DFT results

When a pair of neutral Cd and Te atoms in vacuum (lowest-energy state found, separate α and β spatial orbitals) is calculated with scalar-relativistic r²SCAN (remark: spin-contaminated, so the true ground state's may differ), the net number of unpaired spins at a separation of 0.9 Å is 0.00. When a pair of neutral Tc and Pt atoms in vacuum (lowest-energy state found, separate α and β spatial orbitals) is calculated with scalar-relativistic CCSD(T) (remark: less sure, as one determinant describes the pair poorly; unlike r2SCAN's), the net number of unpaired spins at a separation of 1.1 Å is 1. We ran scalar-relativistic CCSD(T) on an isolated pair of neutral Ru and I atoms (lowest electronic state found, spin-unrestricted) (remark: unlike r2SCAN's) and found that its net number of unpaired spins at a separation of 0.45 Å is 1 and its net number of unpaired spins at a separation of 0.5 Å is 3. When an isolated pair of neutral Al and In atoms (lowest electronic state found, spin-unrestricted) is calculated with scalar-relativistic r²SCAN, the net number of unpaired spins at a separation of 0.2 Å is 2, the net number of unpaired spins at a separation of 0.25 Å is 2, the net number of unpaired spins at a separation of 0.3 Å is 2, the net number of unpaired spins at a separation of 0.35 Å is 0.00, the net number of unpaired spins at a separation of 0.4 Å is 0.00 and the net number of unpaired spins at a separation of 0.45 Å is 0.00. When a pair of neutral Pd and Ag atoms in vacuum (lowest-energy state found, separate α and β spatial orbitals) is calculated with scalar-relativistic CCSD(T) (remark: unlike r2SCAN's), the net number of unpaired spins at a separation of 1.2 Å is 3. We ran scalar-relativistic PBE0 on a pair of neutral Kr and I atoms in vacuum (lowest-energy state found, separate α and β spatial orbitals) (remark: unlike r2SCAN's) and found that its net number of unpaired spins at a separation of 0.5 Å is 3. When a pair of neutral Cl and Br atoms in vacuum (lowest-energy state found, separate α and β spatial orbitals) is calculated with scalar-relativistic r²SCAN, the net number of unpaired spins at a separation of 0.5 Å is 4, the net number of unpaired spins at a separation of 0.6 Å is 4, the net number of unpaired spins at a separation of 0.7 Å is 4, the net number of unpaired spins at a separation of 0.8 Å is 0.00, the net number of unpaired spins at a separation of 0.9 Å is 0.00 and the net number of unpaired spins at a separation of 1 Å is 0.00. When a pair of neutral Te and Tl atoms in vacuum (lowest-energy state found, separate α and β spatial orbitals) is calculated with scalar-relativistic Hartree-Fock (remark: unlike r2SCAN's), the net number of unpaired spins at a separation of 0.9 Å is 3. We ran scalar-relativistic r²SCAN on a pair of neutral Ga and Au atoms in vacuum (lowest-energy state found, separate α and β spatial orbitals) and found that its net number of unpaired spins at a separation of 0.35 Å is 2, its net number of unpaired spins at a separation of 0.4 Å is 2, its net number of unpaired spins at a separation of 0.45 Å is 2, its net number of unpaired spins at a separation of 0.5 Å is 2, its net number of unpaired spins at a separation of 0.6 Å is 2 and its net number of unpaired spins at a separation of 0.7 Å is 2. When an isolated pair of neutral Mn and Re atoms (lowest electronic state found, spin-unrestricted) is calculated with scalar-relativistic LDA (remark: unlike r2SCAN's), the net number of unpaired spins at a separation of 0.45 Å is 0.00. We ran scalar-relativistic LDA on a pair of neutral Xe and Hg atoms in vacuum (lowest-energy state found, separate α and β spatial orbitals) (remark: unlike r2SCAN's) and found that its net number of unpaired spins at a separation of 0.8 Å is 2. When an isolated pair of neutral Ar and Mo atoms (lowest electronic state found, spin-unrestricted) is calculated with scalar-relativistic r²SCAN, the net number of unpaired spins at a separation of 2 Å is 6, the net number of unpaired spins at a separation of 2.2 Å is 6, the net number of unpaired spins at a separation of 2.4 Å is 6, the net number of unpaired spins at a separation of 2.6 Å is 6, the net number of unpaired spins at a separation of 2.8 Å is 6 and the net number of unpaired spins at a separation of 3 Å is 6. We ran scalar-relativistic r²SCAN on an isolated pair of neutral Rb and Lu atoms (lowest electronic state found, spin-unrestricted) and found that its net number of unpaired spins at a separation of 0.8 Å is 0.00, its net number of unpaired spins at a separation of 0.9 Å is 0.00, its net number of unpaired spins at a separation of 1 Å is 0.00, its net number of unpaired spins at a separation of 1.1 Å is 2, its net number of unpaired spins at a separation of 1.6 Å is 2 and its net number of unpaired spins at a separation of 1.8 Å is 2. We ran scalar-relativistic LDA on a pair of neutral Zn and W atoms in vacuum (lowest-energy state found, separate α and β spatial orbitals) (remark: unlike r2SCAN's) and found that its net number of unpaired spins at a separation of 1.3 Å is 2. We ran scalar-relativistic r²SCAN on a pair of neutral He and Cd atoms in vacuum (lowest-energy state found, separate α and β spatial orbitals) and found that its net number of unpaired spins at a separation of 0.7 Å is 0.00, its net number of unpaired spins at a separation of 0.8 Å is 0.00, its net number of unpaired spins at a separation of 0.9 Å is 0.00, its net number of unpaired spins at a separation of 1 Å is 0.00, its net number of unpaired spins at a separation of 1.1 Å is 0.00 and its net number of unpaired spins at a separation of 1.2 Å is 0.00. When a pair of neutral Ga and Ir atoms in vacuum (lowest-energy state found, separate α and β spatial orbitals) is calculated with scalar-relativistic LDA (remark: unlike r2SCAN's), the net number of unpaired spins at a separation of 1.6 Å is 0.00. When a pair of neutral Zn and Y atoms in vacuum (lowest-energy state found, separate α and β spatial orbitals) is calculated with scalar-relativistic ωB97M-V (remark: unlike r2SCAN's), the net number of unpaired spins at a separation of 2.6 Å is 1. When an isolated pair of neutral Ru and W atoms (lowest electronic state found, spin-unrestricted) is calculated with scalar-relativistic r²SCAN, the net number of unpaired spins at a separation of 1.2 Å is 2, the net number of unpaired spins at a separation of 1.3 Å is 2, the net number of unpaired spins at a separation of 1.4 Å is 2, the net number of unpaired spins at a separation of 1.5 Å is 2, the net number of unpaired spins at a separation of 1.6 Å is 2 and the net number of unpaired spins at a separation of 1.8 Å is 2. When an isolated pair of neutral Be and Cr atoms (lowest electronic state found, spin-unrestricted) is calculated with scalar-relativistic PBE0 (remark: unlike r2SCAN's), the net number of unpaired spins at a separation of 0.45 Å is 2, the net number of unpaired spins at a separation of 0.5 Å is 2, the net number of unpaired spins at a separation of 0.6 Å is 2, the net number of unpaired spins at a separation of 0.7 Å is 2, the net number of unpaired spins at a separation of 0.8 Å is 2 and the net number of unpaired spins at a separation of 0.9 Å is 2. We ran scalar-relativistic ωB97M-V on an isolated pair of neutral Li and Cu atoms (lowest electronic state found, spin-unrestricted) (remark: unlike r2SCAN's) and found that its net number of unpaired spins at a separation of 0.25 Å is 0.00, its net number of unpaired spins at a separation of 0.3 Å is 0.00, its net number of unpaired spins at a separation of 0.35 Å is 0.00, its net number of unpaired spins at a separation of 0.4 Å is 0.00, its net number of unpaired spins at a separation of 0.45 Å is 0.00 and its net number of unpaired spins at a separation of 0.5 Å is 0.00. We ran scalar-relativistic MP2 on a pair of neutral Sc and Sb atoms in vacuum (lowest-energy state found, separate α and β spatial orbitals) (remark: unlike r2SCAN's) and found that its net number of unpaired spins at a separation of 1.4 Å is 0.00 and its net number of unpaired spins at a separation of 1.5 Å is 0.00. We ran scalar-relativistic CCSD(T) on a pair of neutral Sr and Lu atoms in vacuum (lowest-energy state found, separate α and β spatial orbitals) (remark: less sure, as one determinant describes the pair poorly; unlike r2SCAN's) and found that its net number of unpaired spins at a separation of 0.5 Å is 1. When a pair of neutral B and Au atoms in vacuum (lowest-energy state found, separate α and β spatial orbitals) is calculated with scalar-relativistic r²SCAN, the net number of unpaired spins at a separation of 1.1 Å is 0.00, the net number of unpaired spins at a separation of 1.2 Å is 0.00, the net number of unpaired spins at a separation of 1.3 Å is 0.00, the net number of unpaired spins at a separation of 1.4 Å is 0.00, the net number of unpaired spins at a separation of 1.5 Å is 0.00 and the net number of unpaired spins at a separation of 1.6 Å is 0.00. When a pair of neutral Cr and Cs atoms in vacuum (lowest-energy state found, separate α and β spatial orbitals) is calculated with scalar-relativistic r²SCAN, the net number of unpaired spins at a separation of 0.3 Å is 1, the net number of unpaired spins at a separation of 0.35 Å is 1, the net number of unpaired spins at a separation of 0.45 Å is 1, the net number of unpaired spins at a separation of 0.5 Å is 1, the net number of unpaired spins at a separation of 0.6 Å is 1 and the net number of unpaired spins at a separation of 0.7 Å is 1.